Simulation summary

## interstitial H in amorphous Ga2O3, 180-atom sample no. 8
DD-PBE0 + transition-state theory with r2SCAN prefactors results
remark: a learned potential made the glass; the activation energy is too high, to judge by measurements
log10 of the defect's diffusivity in cm²/s (charge +1, at 100 °C): -19.1
log10 of the defect's diffusivity in cm²/s (charge +1, at 200 °C): -15.5
log10 of the defect's diffusivity in cm²/s (charge +1, at 300 °C): -13.1
log10 of the defect's diffusivity in cm²/s (charge +1, at 400 °C): -11.4

## cubic boron arsenide, F dopant on an As site (F_As)
DFT-r2SCAN results
unpaired electrons (charge +1): 1
unpaired electrons (charge 0): 0.0
unpaired electrons (charge -1): 1
local moment on the F atom (charge +1, in its PAW sphere): 0.02 μB
local moment on the F atom (charge -1, in its PAW sphere): 0.03 μB